Computed values

Calculations on a surface Zn atom (bonded to 3 O, and to O of the adsorbate; 0.8 Å below the adsorbate-free surface's top heavy atom) beside intact adsorbed MoO2Cl2 on amorphous InGaZnO4 with 6.9 OH per nm² (coverage 0.86 per nm²) with PBEsol ΔSCF on r²SCAN+rVV10 geometries (remark: its lab check passed, but had no case like this; one small patch, and a learned potential made the glass; the surface is metastable, as it has a lower form; partly dissociated, with a bond stretched by over 18%; at best metastable, as a reacted form is lower; a bond of the surface opens) yield a binding energy offset of the zinc 2p3/2 photoemission peak from the substrate's own peak of 0.23 eV.
Calculations on the reaction O-H* + MoO2Cl2 → O-MoO2Cl* + HCl at a full inhibitor layer of ethanol (bound by EtOH + OH* → C2H5O* + H2O; 3.4 per nm²) on a-SiO$_{2}$ with a surface OH coverage of 4.1 per nm² (in-plane cell area 1.45 nm², pressure of the gas 10 Pa) with transition-state theory on optB88-vdW//r²SCAN+rVV10 (remark: not checked against measurements; one patch of a glass that a learned potential made; the slab has a lower form; with estimated vibrations) yield a decadic logarithm of the rate coefficient in s⁻¹ for reaction out of the adsorbed state at 400 °C of 2.9.